First-principles data

According to RPBE//r2SCAN+rVV10, the reaction O-Hf(NEtMe)3* + N2H4 → O-Hf(NEtMe)2(NHNH2)* + HNEtMe (co-reactant's ligand exchange; following O-H* + Hf(NEtMe)4 → O-Hf(NEtMe)3* + HNEtMe; the grafted Hf is bonded to one O and one OH of the surface) on hydroxylated (101) surface of α-cristobalite SiO2, 4.9 OH nm⁻², all single silanols (1.63 nm² cell) (remark: not checked against measurements; includes a rearrangement after desorption; other bonds change too) has a desorption energy of the gaseous product of -1.12 eV. According to RPBE//r2SCAN+rVV10, the reaction PH3(g) + Cl* → PH2* + HCl(g) (exchange with a surface group; the two bonds swap partners) at a surface Si atom on chlorine-passivated silicon (001) surface with 2×1 periodicity (2.36 nm² cell) (remark: not checked against measurements; includes a rearrangement after desorption) has a desorption energy of the gaseous product of -1.06 eV.